Computed values

DFT (r2SCAN) predicts that the vacancy–boron complex (V_C–B_Si) in 4H-SiC (P6_3mc, no. 186) (4H polytype, charge -1, C1 symmetry, local vibrational mode: the highest of 2, mostly of atoms other than the defect's B, in a phonon gap) (remark: its lab check passed, but had no case like this) has an isotope shift of the harmonic wavenumber (¹⁰B in place of ¹¹B at the defect's B) of 0.9 cm-1 and an isotope shift of the harmonic wavenumber (¹³C in place of ¹²C at a C 1.63 Å from the defect's B) of -8.8 cm-1.

binary-encounter-Bethe (BEB) theory on Hartree-Fock orbitals with an ωB97M-V threshold gives gaseous VH3 (name: vanadium trihydride) (remark: not checked against measurements; its ionization threshold is unsure; Hartree-Fock's electronic state may differ from DFT's) a peak total electron-impact ionization cross section of 5.54 Å² and an electron energy at the peak of the ionization cross section of 62 eV.

PBE0-D3(BJ) on r²SCAN+rVV10 geometries gives the reaction Si-O + H2O → Si-OH + H-O of one molecule with one Si-O bond in a-Hf2Si2O5N2 (for one 1.59 Å bond taken as typical, with O (linking 1 Si and 1 Hf at 129°) displaced from the attacked Si (4-fold coordinated by O)) (remark: barely checked against measurements; a learned potential made the glass; probably about 0.2 eV too low, to judge by coupled cluster on molecules; the search is unsure in glasses with a metal; the attacked bond doesn't fully break) a transition-state energy (relative to the free gas and the empty glass) of 2.02 eV.

transition-state theory on r²SCAN+rVV10 predicts that the reaction OH* + BuPO3H2 → O2P(OH)Bu* + H2O (BuPO3H2 = butylphosphonic acid) on a-Ta2O5 (4.7 OH/nm²) (surface cell area 1.27 nm², p = 10 Pa) (remark: this method missed its lab check on sticking probabilities; a higher saddle may lie on the way; a lower path may exist; one patch of a glass that a learned potential made; the slab has a lower form; with estimated vibrations) has a Arrhenius activation energy of the reaction from the adsorbed state (250 °C) of 0.16 eV, a log10 of the prefactor of the reaction from the adsorbed state in s⁻¹ (250 °C) of 13.6, a log10 of the rate constant of the reaction from the adsorbed state in s⁻¹ (250 °C) of 12.1, a log10 of the reverse rate constant in s⁻¹ (250 °C) of 12.1 and a log10 of the reaction probability per collision (250 °C) of 0.0.

transition-state theory on r²SCAN+rVV10 predicts that the reaction Si-O + H2O → Si-OH + H-O of one molecule with one Si-O bond in a-La2Si2O7 (attack at Si with 4 O nearest neighbors, breaking a typical 1.59 Å bond to O, which has 1 Si and 2 La neighbors and bond angles of 95° and 119° with that bond) (remark: not checked against measurements; a learned potential made the glass; other bonds change too; may be several orders of magnitude too high; the search is unsure in glasses with a metal; the attacked bond doesn't fully break; no tunnelling or back reaction) has a log10 of the rate constant in s⁻¹ (once the molecule is beside the bond, 25 °C) of -1.1 and a log10 of the rate per bond in s⁻¹ (in equilibrium with the gas at 1 bar, 25 °C) of -13.2.

DFT (r2SCAN) gives interstitial silicon in ferroelectric orthorhombic HfO2 a Bader charge of the Si atom (defect charge +4) of 3.32 e, a Bader charge of the Si atom (defect charge +2) of 2.08 e, a Bader charge of the Si atom (defect charge 0) of 0.93 e, a Bader charge of the Si atom (defect charge -2) of -0.18 e and a Bader charge of the Si atom (defect charge -4) of -1.15 e.

r²SCAN+rVV10 predicts that the reaction Al(acac)* + F* + Hacac(g) → Al(acac)2* + HF(g) at a top Al atom (originally bonded to 5 F) on amorphous AlF3 (1.39 nm² cell) (remark: not checked against measurements; crowded by its periodic images; one site of one small amorphous model) has a reaction energy of the ligand's uptake of -0.58 eV.

LAK on r²SCAN geometries predicts that a Zn atom (bonded to 4 O; 3.00 Å from the defect) at an O vacancy (charge +2; the missing O was bonded to 3 In and 1 Ga; nearest metals In at 1.7 Å, Ga at 2.5 Å, In at 2.5 Å, In at 2.6 Å and Zn at 3.0 Å) in low-density a-InGaZnO4 (ρ = 5.53 g/cm³) (remark: such values missed their lab check; a learned potential made the glass; includes a lasting rearrangement of the glass) has a quadrupole coupling C_Q of ⁶⁷Zn of -19.2 MHz.

RPBE on rescaled r²SCAN geometries predicts that N trapped at a vacancy of Si in RhSi (Pnma) (N next to 2 Si and 3 Rh, including the vacancy's formation, N taken from N2 gas, removed Si referred to the pure element) (remark: not checked against measurements) has a solution energy (without zero-point energy) of 4.19 eV and a solution energy (with zero-point energy from r2SCAN) of 4.19 eV.

r²SCAN+rVV10 gives wurtzite GaN with 16.7% Zn and 16.7% Hf on the cation sublattice ((0001) film, biaxial strain ε = 0%, one quasi-random cation arrangement in a Ga32Zn8Hf8N48 cell) a density of 7.006 g/cm³, an effective polar phonon frequency (perpendicular to c) of 520 cm-1 and an effective polar phonon frequency (along c) of 449 cm-1.

transition-state theory on r²SCAN+rVV10 gives tetrakis(dimethylamido)hafnium adsorbed on a full inhibitor layer of C6H6 (bound by C6H6 → C6H5* + ½ H2; 2.7 per nm²), less one molecule per cell, on bare W(110) (1.48 nm² cell) (remark: not checked against measurements; with estimated vibrations) a Arrhenius activation energy of molecular desorption (250 °C) of 1.39 eV, a log10 of the prefactor of molecular desorption in s⁻¹ (250 °C) of 23.7, a log10 of the rate constant of molecular desorption in s⁻¹ (150 °C) of 7.0, a log10 of the rate constant of molecular desorption in s⁻¹ (250 °C) of 10.2 and a log10 of the rate constant of molecular desorption in s⁻¹ (350 °C) of 12.4.

ωB97M-V//ωB97X-D3(BJ) predicts that the gas-phase ion-pair formation e⁻ + BF3(thf) → BF3⁻ + THF⁺ + e⁻ (thf: tetrahydrofuran) (remark: not checked against measurements) has a thermochemical threshold energy at 0 K of 10.54 eV.

DFT-PBEsol predicts that sulfur impurity at the CSL Σ9 (114)[1-10] symmetric tilt boundary in fcc rhodium (solute concentration at the boundary of 1 atom/1.23 nm²) (remark: only its sign in r2SCAN was checked against measurements; the fracture surfaces are metastable) has a Rice-Wang change in the work of separation per solute atom (negative if embrittling) (solute at its most stable site on either fracture surface) of -3.10 eV.

optB88-vdW//rev-vdW-DF2 gives PO_ads → O_ads + P_ads on the (321) surface of molybdenum (remark: the same calculation in rev-vdW-DF2 missed its lab check) an activation barrier from the adsorbed reactant of 0.01 eV.

DFT (r2SCAN) predicts that an unsupported (100) film with a thickness of 0.44 nm, made of Ru2Si (Pnma, no. 62) ([010] transport at 300 K, 10 atomic layers, two Ru-terminated surfaces with an as-cut outer Ru–Si interlayer distance of 0.18 Å) (remark: not checked against measurements; magnetic here, unlike the bulk, perhaps spuriously; functionals differ widely on its moments; a lower magnetic state may have been missed) has a ballistic conductance per width (Fermi level shifted by -0.2 eV) of 5.12 G₀/nm, a ballistic conductance per width (Fermi level shifted by -0.1 eV) of 4.47 G₀/nm, a ballistic conductance per width (Fermi level shifted by +0.1 eV) of 4.23 G₀/nm and a ballistic conductance per width (Fermi level shifted by +0.2 eV) of 4.34 G₀/nm.

RPBE gives Ni_Al–V_Al defect complex in Ni5Al3 (Cmmm, no. 65) (with lattice parameters ordered a < b) (remark: not checked against measurements; a lower form of the defect may exist) a binding energy (positive if they attract) (Al vacancy and Ni on Al's site) of -0.05 eV.